We ran r²SCAN+D3(BJ)-ATM on a neutral Ge interstitial in ZrGe2Si3N8 [Cc] (28-atom cell, from the pure elements) and found that its defect formation energy is 3.54 eV.

When a neutral Co vacancy defect (VCo) in tetragonal CoPt6Ni5 [P4/mmm, No. 123] (48-atom cell, from the pure elements) is calculated with r²SCAN, the defect formation energy is 1.18 eV.

When a neutral Tl antisite on the Te site (TlTe) (site 2 of 2) in orthorhombic Tl2Cu2GeTe4 [Fmm2, No. 42] (36-atom cell, from the pure elements) is calculated with SOGGA (remark: doubtful: it includes the strain energy of another functional's geometry), the defect formation energy is 0.96 eV.

When a neutral O vacancy in Ba3MgO [Pm-3m] (40-atom cell, from the pure elements) is calculated with BLYP (remark: doubtful: it includes the strain energy of another functional's geometry), the defect formation energy is 6.76 eV.

We ran r²SCAN on a neutral B vacancy defect (VB) (9-fold site) in orthorhombic TaW2B4 [Immm, No. 71] (35-atom cell, from the pure elements) and found that its defect formation energy is 0.26 eV.

When a neutral Ge vacancy in Ba4GeP [Fddd] (24-atom cell, from the pure elements) is calculated with r²SCAN (remark: doubtful: it includes the strain energy of another functional's geometry), the defect formation energy is 2.42 eV.

We ran rSCAN on a neutral Lu vacancy defect (VLu) in rhombohedral KLuO2 [R-3m, No. 166] (28-atom cell, from the pure elements) (remark: doubtful: it includes the strain energy of another functional's geometry) and found that its defect formation energy is 13.27 eV.

When neutral interstitial I (I_i) in tetragonal Li2TlI3 [P-4m2, No. 115] (48-atom cell, from the pure elements) is calculated with SevenNet-0 (machine-learned potential), the defect formation energy is 0.39 eV.

We ran GGA-PBEsol on a neutral Co vacancy defect (Va_Co) in cubic V2MoCo [Fm-3m, No. 225] (32-atom cell, from the pure elements) and found that its defect formation energy is 3.01 eV.

We ran r²SCAN on a neutral Cu vacancy defect (VCu) (4-fold site) in tetragonal Sr2AgCu3Sb4 [P-4m2, No. 115] (30-atom cell, from the pure elements) and found that its defect formation energy is 0.22 eV.

We ran PET-OMat-S (machine-learned potential) on a neutral Ge vacancy defect (VGe) (next to 1 Ge and 3 Si) in trigonal SnGeSi4 [P3m1, No. 156] (36-atom cell, from the pure elements) and found that its defect formation energy is 0.33 eV.

When a neutral Ca vacancy in CaSnAs2O8 [C2/m] (48-atom cell, from the pure elements) is calculated with GGA-PBEsol, the defect formation energy is 10.67 eV.